Simulation summary

With PET-MAD-S 1.6 (machine-learned potential), we obtain for NaLiGa2Te4 in I-4 a shear modulus (VRH average) of 10.29 GPa, a polycrystalline Young's modulus (Hill) of 27.39 GPa, a frequency of the highest optical mode at Γ in the computed cell of 261.9 1/cm, a Poisson's ratio (Hill) of 0.331, an aggregate compressional wave velocity V<sub>P</sub> of 3.049 km/s and a transverse acoustic velocity v<sub>T</sub> in polycrystalline form of 1.534 km/s.